HSEsol gives SrThTe₂ (P6₃/mmc, No. 194) a theoretical band gap Eg of 0.0 eV.
DFT (r2SCAN) gives Al₂GeO₅ (C2/c, No. 15) a modulus of rigidity (G) of 138 GPa and a Young's modulus E of 347 GPa.
DFT (r2SCAN) gives AgHgVO₄ (C2/c, No. 15) a magnetic moment per atom of 0.0 Bohr magnetons per atom.
hybrid DFT (HSE06) gives BaAg₂TiSe₄ (Cc, No. 9) a theoretical min. direct gap of 2.47 eV.